Computed values

Nb2Ta4C3 (Cm, monoclinic) by MACE-MPA-0 (machine-learned potential) -> bulk modulus B 276 GPa
CoFeB (Ima2, orthorhombic), (0 1 0) facet, 7.5 Å thick film by DFT-PBEsol -> vacuum work function 3.97 eV